{"formula": "TiV2O4", "sg": "Fd-3m", "xc": "r2SCAN+U", "nearest neighbours (Ti–O) [Å]": 1.85, "nearest neighbours (V–O) [Å]": 2.13}
{"formula": "ZnPd15Mg4", "sg": "P4/mmm", "xc": "r²SCAN", "electrons per atom (filled shells, Pd 4d)": 9.5, "band centre from the Fermi level (filled shells, Pd 4d) [eV]": -2.59, "electrons per atom (filled shells, Zn 3d)": 10, "band centre from the Fermi level (filled shells, Zn 3d) [eV]": -7.00}